First-principles data

* hydroxylated m-HfO2(-111) with 2.3 terminal and 2.3 bridging OH groups per nm², band of the skeletal bend at C bonded to Mo and O (mixed with the skeletal bend at Mo bonded to five C and O; the 3rd highest in wavenumber of 4 such; one mode per cell) at the reacting site after the step Mo(CO)6 → Mo(CO)5* + CO, lateral cell size 1.3 nm²: rev-vdW-DF2 (remark: not checked against measurements; the product may have lower forms) out-of-plane IR intensity per cell 0.4 km/mol
* amorphous SiO2 with 4.1 OH per nm², band of the C-C stretch of CH3 bonded to C (mixed with the N-C stretch of CH3 bonded to N; the higher in wavenumber of 2 such; 2 modes per cell) at the reacting site before the step O-H* + (O)2Hf(NEtMe)2* → (O)3Hf(NEtMe)* + HNEtMe (earlier: Hf(NEtMe)4 binds at O-H and loses NEtMe as HNEtMe, then the grafted group loses NEtMe as HNEtMe to another O-H), 1.5 nm² cell: r²SCAN+rVV10 (remark: not checked against measurements; one small patch, and a learned potential made the glass) out-of-plane IR intensity per cell 10 km/mol
* H/Si(110) (H-capped everywhere but the reacting site), band of the symmetric B-H stretch of BH2 bonded to two Ge (one mode per cell) at the reacting site after the step B2H6(g) → BH3* + BH3(g) (at two bonded surface atoms (bare Ge and bare Ge)), lateral cell size 1.3 nm²: PBEsol (remark: not checked against measurements; the product may have lower forms) out-of-plane IR intensity per cell 12 km/mol
* (0001) face of beta-Si3N4 carrying 6.0 NH2 sites and 6.0 NH sites per nm², band of the antisymmetric N-H stretch of weakly hydrogen-bonded NH2 bonded to Si (one mode per cell) at the reacting site after the step N-HfCl3* + N2H4 → N-HfCl2(NHNH2)* + HCl (earlier: HfCl4 binds at N-H and loses Cl as HCl), lateral cell size 1.5 nm²: PBEsol (remark: not checked against measurements; the product may have lower forms) out-of-plane IR intensity per cell 5.2 km/mol
* amorphous InGaZnO4 with 6.9 OH per nm², band of the bend of OH bonded to Ga and Hf (the higher in wavenumber of 2 such; one mode per cell) at the reacting site after the step O-H* + HfCl4 → O-HfCl3* + HCl, 1.2 nm² cell: PBEsol (remark: not checked against measurements; one small patch, and a learned potential made the glass; the product may have lower forms; rough, from few k-points) IR intensity per cell summed over both in-plane directions 290 km/mol
* clean Ru(0001), band of the antisymmetric stretch of H bonded to Ru and Si (mixed with the symmetric stretch of H bonded to Ru and Si; bend of SiH bonded to three Ru; one mode per cell) at the reacting site before the step Cl* + SiH3* → SiH3Cl (earlier: SiH3Cl dissociates at its bond to Cl), lateral cell size 1.0 nm²: PBEsol (remark: not checked against measurements) out-of-plane IR intensity per cell 0.9 km/mol
* hydroxylated hexagonal La2O3(0001), with 10.0 OH per nm², band of the Mo-O stretch of O bonded to three La and Mo (mixed with the symmetric La-O stretch of O bonded to three La and Mo; one mode per cell) at the reacting site after the step O-H* + MoO2Cl2 → O-MoO2Cl* + HCl, 1.2 nm² cell: rev-vdW-DF2 (remark: not checked against measurements; one of several forms of this termination; the product may have lower forms) out-of-plane IR intensity per cell 78 km/mol
* clean Mo(110), band of the antisymmetric Mo-O stretch of O bonded to three Mo (the lower in wavenumber of 2 such; one mode per cell) at the reacting site after the step OH* → O* + H* (earlier: OH is adsorbed alone), lateral cell size 1.1 nm²: rev-vdW-DF2 (remark: not checked against measurements; the product may have lower forms) out-of-plane IR intensity per cell 0.1 km/mol
* Ge(100)-(2×1), with one OH and one H on each dimer, and every OH on the same side of the row, band of the bend of OH bonded to Ge and Hf (the lower in wavenumber of 2 such; one mode per cell) at the reacting site after the step O-H* + HfCl4 → O-HfCl3* + HCl, 1.3 nm² cell: r²SCAN+rVV10 (remark: not checked against measurements; the product may have lower forms) out-of-plane IR intensity per cell 1.3 km/mol